{"formula": "formation of Mo(acac)* and CH₃C(O)CHC(CH₂)O* from the adsorbed acetylacetonato complex Mo(CH₃C(O)CHC(CH₂)O)(acac) on Mo(321)", "case": "acac: acetylacetonate", "xc": "optB88-vdW//rev-vdW-DF2", "remark": "the same calculation in rev-vdW-DF2 missed its lab check; the barrier may be too low, as DFT didn't follow the whole path", "barrier height from the adsorbed reactant to the transition state [eV]": 1.74}
{"formula": "BOC(CH₃)(CHC(CH₃)(O))* → acac* + B* on the Cu(111) surface", "case": "acac: acetylacetonate", "xc": "RPBE//rev-vdW-DF2", "barrier height from the adsorbed reactant to the transition state [eV]": 2.28}